PBE+D3(BJ) gives cubic gallium antimonide (GaSb) (Pa-3) a density of states within about 0.4 eV of the Fermi level of 0.184 states/eV per atom and an energy relative to the P4/mmm structure of -164.8 meV/atom.
DFT-PBEsol predicts that SrInSn (P63/mmc) has a bulk modulus of 37 GPa.
DFT-PBE predicts that trigonal Y3Sc2AlN6 (P3m1) (-1.2% uniaxial strain along [11-20]) has a lattice constant a of 3.303 Å, a lattice constant c of 16.06 Å, a density of 5.161 g/cm³, a mean distance to the nearest neighbour of 2.291 Å, a shortest distance from Sc to its first shell of neighbours of 2.286 Å and a longest distance from Sc to its first shell of neighbours of 2.318 Å.
DFT-PBEsol gives rhombohedral Lu2ScInN4 (R3m) an electron effective mass of 0.37 m_e.
SCAN predicts that tetragonal Pb2HfTiO6 (P4mm) (remark: doubtful: it includes the strain energy of another functional's geometry) has a formation energy of -2.73 eV/atom.
DFT (r2SCAN) predicts that wurtzite gallium arsenide (P6_3mc) (+1.5% uniaxial strain along [0001]) has an energy relative to the unstrained cell of 2.414 meV/atom and a uniaxial stress, positive in tension of 2.260 GPa.
DFT-PBE predicts that MnAl (Pm-3m) (on the lattice of MnRh) has a calculated band gap of 0.00 eV.
DFT (r2SCAN) gives orthorhombic Al4PAs3 (Pmm2) (-2.4% biaxial strain in the (001) plane) an electron effective mass of 0.31 m_e.
SevenNet-0 (machine-learned potential) gives B20 ruthenium monosilicide a lowest optical phonon at the zone centre (negative if imaginary) of 101.2 cm⁻¹.
MACE-MPA-0 (machine-learned potential) gives orthorhombic W2MoSi6 (C222) a formation energy of -0.35 eV/atom.
rev-vdW-DF2 gives hexagonal ZrMoTe4 (P-6m2) a density of states within about 0.2 eV of the Fermi level of 0.346 states/eV per atom.
Measurements on InP (F-43m) find a band gap of 1.34 eV (zinc blende, 300 K). HSE06+D3(BJ) predicts that zinc-blende InP (F-43m) has a calculated band gap of 1.22 eV.
DFT (LDA) gives InAlN2 (Cm) (-3% uniaxial strain along [100]) a lattice constant a of 11.66 Å, a lattice constant b of 3.303 Å, a lattice constant c of 5.705 Å, a density of 5.735 g/cm³, a mean distance to the nearest neighbour of 1.935 Å and a shortest distance from In to its first shell of neighbours of 2.070 Å.
WC gives CuMnSb (I-4m2) (+2% biaxial strain in the (100) plane) a magnetic moment of 0.00 μB/atom.
PBE+D3(BJ) gives a sheet of Sb4S3SeTe2 (-2.4% uniaxial strain in its plane, at right angles to a shortest lattice vector) (remark: doubtful) an ionization potential of 5.10 eV.
DFT-PBE gives a sheet of Hf2ZrS2Se4 (+2% biaxial strain in its plane) a mean distance to the nearest neighbour of 2.626 Å, a height between the outermost atoms of 3.166 Å, a shortest distance from Hf to its first shell of neighbours of 2.552 Å and a longest distance from Hf to its first shell of neighbours of 2.726 Å.